First-principles data

At the TASK on r²SCAN geometries level, GaN (P63mc) with Pb on 2.78% of the Ga sites (1.2×10²¹ cm⁻³) (periodic array of neutral dopants, at the undoped r2SCAN lattice, no spin-orbit coupling) (remark: not checked against measurements; the conduction band edge is ill-defined) shows a shift ΔE of the lowest CBM-derived majority-spin level upon doping of -1.112 eV, a majority-spin spectral weight of the lowest CBM sublevel of 38 %, a dopant-induced energy shift of the second-lowest level arising from conduction-band-edge splitting in the majority-spin channel of 0.405 eV and a w_2 of the split conduction band minimum (majority spin) of 61 %.